First-principles data

With PET-OMat-S (machine-learned potential), we obtain for Mn2Co3In (Cmmm, No. 65) a shear modulus (Hill average) of 79.88 GPa, a Young's modulus (Hill average) of 204.4 GPa, a Poisson's ratio (Hill average) of 0.279, a longitudinal speed of sound in a polycrystal of 5.461 km/s, a transverse speed of sound in a polycrystal of 3.022 km/s and an elastic Debye temperature of 429.6 K.

With PET-MAD-S 1.6 (machine-learned potential), we obtain for V4MoGe3 (I4/mcm, No. 140) a shear modulus (Hill average) of 94.16 GPa, a Young's modulus (Hill average) of 239.3 GPa, an elastic constant C11 of 342.4 GPa, an elastic constant C12 of 103.8 GPa, an elastic constant C13 of 95.20 GPa and an elastic constant C33 of 297.6 GPa.

With MACE-MPA-0 (machine-learned potential), we obtain for CuCdZn2O4 (P3m1, No. 156) a shear modulus (Hill average) of 23.83 GPa, a Young's modulus (Hill average) of 66.78 GPa, an elastic constant C11 of 144.6 GPa, an elastic constant C12 of 95.97 GPa, an elastic constant C13 of 87.97 GPa and an elastic constant C33 of 184.3 GPa.

Calculations on LuAuPd4 (F-43m, No. 216) with PET-OMat-S (machine-learned potential) yield a shear modulus (Hill average) of 49.16 GPa, a Young's modulus (Hill average) of 131.7 GPa, an elastic constant C11 of 190.2 GPa, an elastic constant C12 of 109.9 GPa, an elastic constant C44 of 56.29 GPa and a Poisson's ratio (Hill average) of 0.339.

With Stillinger-Weber (force field), we obtain for Hg5ZnSe5Te (P3, No. 143) a shear modulus (Hill average) of 19.48 GPa, a Young's modulus (Hill average) of 52.04 GPa, an elastic constant C11 of 80.27 GPa, an elastic constant C12 of 41.11 GPa, an elastic constant C13 of 36.97 GPa and an elastic constant C33 of 83.65 GPa.

With PET-OMat-S (machine-learned potential), we obtain for PtNi8 (I4/mmm) a shear modulus (Hill average) of 90.32 GPa, a Young's modulus (Hill average) of 236.4 GPa, an elastic constant C11 of 350.0 GPa, an elastic constant C12 of 103.2 GPa, an elastic constant C13 of 167.1 GPa and an elastic constant C33 of 281.2 GPa.

Calculations on AlGa3Te3Se (Cm, No. 8) with MACE-MPA-0+D3(BJ) (machine-learned potential) yield a shear modulus (Hill average) of 19.92 GPa, a Young's modulus (Hill average) of 49.93 GPa and a Poisson's ratio (Hill average) of 0.253.

Calculations on BaCaO2 (P4/mmm, No. 123) with MACE-MPA-0 (machine-learned potential) yield a shear modulus (Hill average) of 47.66 GPa, a Young's modulus (Hill average) of 119.6 GPa, an elastic constant C11 of 137.8 GPa, an elastic constant C12 of 52.77 GPa, an elastic constant C13 of 47.58 GPa and an elastic constant C33 of 161.3 GPa.

Calculations on MnCoF6 (R-3, No. 148) with r2SCAN (remark: not the ground state) yield a shear modulus (Hill average) of 35.20 GPa, a Young's modulus (Hill average) of 78.36 GPa, an elastic constant C11 of 68.90 GPa, an elastic constant C12 of -11.13 GPa, an elastic constant C13 of 32.05 GPa and an elastic constant C33 of 105.0 GPa.

Calculations on In4PAsSb2 (Amm2, No. 38) (at 1 gigapascals) with r2SCAN yield a shear modulus (Hill average) of 25.55 GPa, a Young's modulus (Hill average) of 66.58 GPa, a Poisson's ratio (Hill average) of 0.303, a longitudinal speed of sound in a polycrystal of 4.046 km/s, a transverse speed of sound in a polycrystal of 2.152 km/s and an elastic Debye temperature of 229.3 K.

With SevenNet-0 (machine-learned potential), we obtain for MgNiPtIn (P4/mmm, No. 123) a shear modulus (Hill average) of 29.43 GPa, a Young's modulus (Hill average) of 81.94 GPa, an elastic constant C11 of 159.5 GPa, an elastic constant C12 of 88.58 GPa, an elastic constant C13 of 126.0 GPa and an elastic constant C33 of 165.6 GPa.

Calculations on PbMn2Cl6 (P-31m) with PET-OMat-S (machine-learned potential) yield a shear modulus (Hill average) of 12.57 GPa, a Young's modulus (Hill average) of 33.61 GPa, an elastic constant C11 of 54.96 GPa, an elastic constant C12 of 28.64 GPa, an elastic constant C13 of 25.81 GPa and an elastic constant C33 of 41.79 GPa.

With MACE-MPA-0 (machine-learned potential), we obtain for Sc2Rh4Pd2B (I4/mmm, No. 139) a shear modulus (Hill average) of 65.65 GPa, a Young's modulus (Hill average) of 174.9 GPa, an elastic constant C11 of 278.2 GPa, an elastic constant C12 of 110.0 GPa, an elastic constant C13 of 137.4 GPa and an elastic constant C33 of 236.4 GPa.

Calculations on AuRhS2 (P2/c, No. 13) (same cell size and shape as AuCoS2) with r2SCAN yield a shear modulus (Hill average) of 36.43 GPa, a Young's modulus (Hill average) of 102.4 GPa, a Poisson's ratio (Hill average) of 0.405, a longitudinal speed of sound in a polycrystal of 5.004 km/s, a transverse speed of sound in a polycrystal of 2.001 km/s and an elastic Debye temperature of 264.5 K.

Calculations on ScNiSb (F-43m) (on the lattice of LuNiSb) with SevenNet-0 (machine-learned potential) yield a shear modulus (Hill average) of 26.06 GPa, a Young's modulus (Hill average) of 70.17 GPa, an elastic constant C11 of 111.5 GPa, an elastic constant C12 of 58.51 GPa, an elastic constant C44 of 25.77 GPa and a Poisson's ratio (Hill average) of 0.346.

With MACE-MPA-0 (machine-learned potential), we obtain for Co5NiSe8 (F-43m, No. 216) a shear modulus (Hill average) of 37.79 GPa, a Young's modulus (Hill average) of 100.5 GPa, an elastic constant C11 of 151.1 GPa, an elastic constant C12 of 72.06 GPa, an elastic constant C44 of 36.67 GPa and a Poisson's ratio (Hill average) of 0.330.